hexagonal MnCoGe (P6_3/mmc), Au_Mn center, on 1 of 12 sublattice sites
functional: PBEsol+DMFT
largest screened d-shell local moment in the paramagnetic phase: 3.281 μ_B
maximum equal-time d-shell moment: 3.483 μ_B

monoclinic sodium ferrite (Pc)
functional: PBEsol+DMFT
largest screened d-shell local moment in the paramagnetic phase: 4.652 μ_B
maximum equal-time d-shell moment: 4.683 μ_B

Heusler TaCo2Al, Ca_Ta center, on 1 of 8 sublattice sites
functional: PBEsol+DMFT
largest screened d-shell local moment in the paramagnetic phase: 0.518 μ_B
maximum equal-time d-shell moment: 1.464 μ_B

orthorhombic Nb5Fe(100) (Cmmm), 4.5-Å-thick slab
functional: PBEsol+DMFT
largest screened d-shell local moment in the paramagnetic phase: 0.249 μ_B
maximum equal-time d-shell moment: 1.794 μ_B
quasiparticle mass enhancement factor m*/m_b: 1.175

tetragonal Cu3SbSe4 (I-42m), Mo_Cu center (site 1 of 2), x_Mo = 16.7%
functional: PBEsol+DMFT
largest screened d-shell local moment in the paramagnetic phase: 0.808 μ_B
maximum equal-time d-shell moment: 1.903 μ_B

hexagonal V4ZnC2S (P-6m2), neutral v_Zn center, 32-atom simulation cell
functional: PBEsol+DMFT
largest screened d-shell local moment in the paramagnetic phase: 0.168 μ_B
maximum equal-time d-shell moment: 1.822 μ_B

orthorhombic Fe5Al6(001) (Immm), 11.8-Å-thick slab
functional: PBEsol+DMFT
largest screened d-shell local moment in the paramagnetic phase: 1.836 μ_B
maximum equal-time d-shell moment: 2.255 μ_B

tetragonal cupric oxide (P4_2/mmc), Te_Cu center, on 1 of 16 sublattice sites
functional: PBEsol+DMFT
largest screened d-shell local moment in the paramagnetic phase: 0.864 μ_B
maximum equal-time d-shell moment: 0.949 μ_B

tetragonal HfTi2Si2 (P4/mbm)
functional: PBEsol+DMFT
largest screened d-shell local moment in the paramagnetic phase: 0.111 μ_B
maximum equal-time d-shell moment: 1.632 μ_B
quasiparticle mass enhancement factor m*/m_b: 1.107

trigonal Nb2CuCS2 (P3m1)
functional: PBEsol+DMFT
largest screened d-shell local moment in the paramagnetic phase: 0.070 μ_B
maximum equal-time d-shell moment: 1.675 μ_B

CsV2S2O (P4/mmm), Fe substituting for V, 1 in 8
functional: PBEsol+DMFT
largest screened d-shell local moment in the paramagnetic phase: 3.388 μ_B
maximum equal-time d-shell moment: 3.470 μ_B

monoclinic TiCu3O4 (P2/m), neutral V_Cu center (site 1 of 3), 32-atom simulation cell
functional: PBEsol+DMFT
largest screened d-shell local moment in the paramagnetic phase: 0.910 μ_B
maximum equal-time d-shell moment: 1.157 μ_B

rhombohedral TaNbC2 (R3m)
functional: PBEsol+DMFT
largest screened d-shell local moment in the paramagnetic phase: 0.000 μ_B
maximum equal-time d-shell moment: 1.660 μ_B

tetragonal Sc3CoZn2 (P4/mmm)
functional: PBEsol+DMFT
largest screened d-shell local moment in the paramagnetic phase: 0.359 μ_B
maximum equal-time d-shell moment: 1.478 μ_B

orthorhombic Ru2Co2NiAl5(010) (Amm2), 4.1-Å-thick slab
functional: PBEsol+DMFT
largest screened d-shell local moment in the paramagnetic phase: 1.019 μ_B
maximum equal-time d-shell moment: 1.595 μ_B
quasiparticle mass enhancement factor m*/m_b: 2.112

tetragonal CrTiZrN3 (I4mm), O_N center (next to 4 Cr, 1 Ti and 1 Zr), on 1 of 15 sublattice sites
functional: PBEsol+DMFT
largest screened d-shell local moment in the paramagnetic phase: 2.644 μ_B
maximum equal-time d-shell moment: 3.025 μ_B

perovskite sodium iron trifluoride(100), 5.7-Å-thick slab
functional: PBEsol+DMFT
largest screened d-shell local moment in the paramagnetic phase: 3.912 μ_B
maximum equal-time d-shell moment: 3.923 μ_B

monoclinic TaCoTe2 (P2_1/c)
functional: PBEsol+DMFT
largest screened d-shell local moment in the paramagnetic phase: 0.209 μ_B
maximum equal-time d-shell moment: 1.416 μ_B
quasiparticle mass enhancement factor m*/m_b: 1.271

orthorhombic HfCrP(001) (Pnma), 14.9-Å-thick slab
functional: PBEsol+DMFT
largest screened d-shell local moment in the paramagnetic phase: 0.952 μ_B
maximum equal-time d-shell moment: 2.151 μ_B
quasiparticle mass enhancement factor m*/m_b: 1.633

tetragonal Ti2VCN2 (I4mm), neutral v_V center, 30-atom simulation cell
functional: PBEsol+DMFT
largest screened d-shell local moment in the paramagnetic phase: 0.420 μ_B
maximum equal-time d-shell moment: 1.803 μ_B

Sc2NiAs (Amm2), (010) surface, 3.7 Å film
functional: PBEsol+DMFT
largest screened d-shell local moment in the paramagnetic phase: 0.027 μ_B
maximum equal-time d-shell moment: 1.016 μ_B
quasiparticle mass enhancement factor m*/m_b: 1.033

BaFeNiP2 (C2)
functional: PBEsol+DMFT
largest screened d-shell local moment in the paramagnetic phase: 0.901 μ_B
maximum equal-time d-shell moment: 1.932 μ_B

trigonal Ba3Ta2CrO9 (P-3m1)
functional: PBEsol+DMFT
largest screened d-shell local moment in the paramagnetic phase: 2.782 μ_B
maximum equal-time d-shell moment: 2.939 μ_B

hexagonal ZrNbAlC (P6_3mc), Ta_Nb center, on 1 of 8 sublattice sites
functional: PBEsol+DMFT
largest screened d-shell local moment in the paramagnetic phase: 0.057 μ_B
maximum equal-time d-shell moment: 1.691 μ_B